Computed values

With G0W0@ωB97X-D3(BJ)//ωB97X-D3(BJ), we obtain for gaseous CHF2I (name: difluoroiodomethane) (remark: not checked against measurements) an IE of occupied level 10, numbered from the top with degenerate levels merged of 21.8 eV, an IE of occupied level 11, numbered from the top with degenerate levels merged of 24.2 eV, an IE of occupied level 12, numbered from the top with degenerate levels merged of 38.2 eV and an IE of occupied level 13, numbered from the top with degenerate levels merged of 39.9 eV.